Simulation summary

r2SCAN+U run on tetragonal MgMnTe2 (space group P-4m2) finished: bulk modulus = 38 GPa
r²SCAN run on rhombohedral Nd2Zn2Te (space group R-3m) finished: bulk modulus = 61 GPa
r2SCAN+rVV10 run on tetragonal Mg2Cd2Te3Se (space group P-4m2) finished: bulk modulus = 43 GPa
r2SCAN+rVV10 run on rhombohedral lithium hexafluorogallate (Li3GaF6) (space group R3) finished: bulk modulus = 71 GPa
r2SCAN+rVV10 run on Na4Sn3S8 (space group C2/c) finished: bulk modulus = 33 GPa
r²SCAN run on orthorhombic Sr6Pt (space group Pnma) finished: bulk modulus = 14 GPa
r²SCAN run on Sc3Hf2Si4 (space group Pnma) finished: bulk modulus = 117 GPa
r²SCAN run on La3AlC3 (space group Pmma) finished: bulk modulus = 64 GPa
r2SCAN+rVV10 run on delta-Lu6UO12 finished: bulk modulus = 160 GPa
r²SCAN run on cubic Na15Ge4 (space group I-43d) finished: bulk modulus = 18 GPa
r²SCAN run on monoclinic RbC4O3N2H4Br (space group P2_1/c) finished: bulk modulus = 14 GPa
r²SCAN run on SrV3O9 (space group C2221) finished: bulk modulus = 29 GPa
PBEsol run on L12 TaRh3 (space group Pm-3m) finished: bulk modulus = 294 GPa
r²SCAN run on AgAu5 (space group Cm) finished: bulk modulus = 142 GPa
r2SCAN+rVV10 run on rhombohedral TlBi2Te4 (space group R-3m) finished: bulk modulus = 34 GPa
r²SCAN run on hexagonal BaAg2Zn3 (space group P6/mmm) finished: bulk modulus = 59 GPa